DFT results

orthorhombic Hf$_{2}$NaN$_{3}$ in Immm, No. 71 was studied in HSE06, where its calculated band gap equals 1.82 eV.
hexagonal HgPt$_{2}$Te in P$\bar{6}$m2, No. 187 was studied in r²SCAN+rVV10, where its calculated band gap equals 0.00 eV.
tetragonal PdLa$_{2}$BaO$_{5}$ in P4/mbm, No. 127 was studied in r²SCAN, where its calculated band gap equals 2.80 eV.
monoclinic SbOCl in C2/m, No. 12 was studied in HSE06, where its calculated band gap equals 3.36 eV.